Computed values

rhombohedral Hg3CdSeS3 (space group #160); PBEsol+D3(BJ); computed band gap: 0.00 eV
tetragonal Pt2WTiSi4 (space group #123), neutral Ti-on-Pt antisite defect (Ti(Pt)) (next to 2 Pt, 8 Si and 4 W), 32-atom cell, μi = μi(pure element); r2SCAN+SOC; formation energy E_f: 0.80 eV